Computed values

According to r2SCAN meta-GGA, interstitial Fe in ferroelectric LiNbO$_{3}$ [R3c, No. 161] (remark: a lower state may be missing) has a number of singly occupied orbitals in the +6 charge state of 2, a number of singly occupied orbitals in the -2 charge state of 4, an on-site magnetic moment of Fe in the +6 charge state, integrated over the PAW sphere of 2.54 μ_B and an on-site magnetic moment of Fe in the -2 charge state, integrated over the PAW sphere of 3.04 μ_B.
At the r2SCAN meta-GGA level, Mo on C's site in Si2CN4 [Aea2] (remark: the spin is unsure) shows a number of singly occupied orbitals in the -4 charge state of 0.0, an on-site magnetic moment of Mo in the +1 charge state, integrated over the PAW sphere of 0.83 μ_B, an on-site magnetic moment of Mo in the 0 charge state, integrated over the PAW sphere of 1.55 μ_B, an on-site magnetic moment of Mo in the -1 charge state, integrated over the PAW sphere of 0.72 μ_B and an on-site magnetic moment of Mo in the -3 charge state, integrated over the PAW sphere of 0.60 μ_B.
At the r2SCAN+rVV10 level, Sb on Mg's site in Mg3CdTe4 [P-43m] (an ordered alloy) shows a number of singly occupied orbitals in the +2 charge state of 1, a number of singly occupied orbitals in the +1 charge state of 0.0, a number of singly occupied orbitals in the 0 charge state of 1, a number of singly occupied orbitals in the -1 charge state of 0.0, an on-site magnetic moment of Sb in the +2 charge state, integrated over the PAW sphere of 0.06 μ_B and an on-site magnetic moment of Sb in the 0 charge state, integrated over the PAW sphere of 0.30 μ_B.
At the r2SCAN meta-GGA level, a Br-for-O substitution in hafnon (HfSiO$_{4}$) shows a number of singly occupied orbitals in the +1 charge state of 0.0, a number of singly occupied orbitals in the 0 charge state of 1 and a number of singly occupied orbitals in the -1 charge state of 0.0.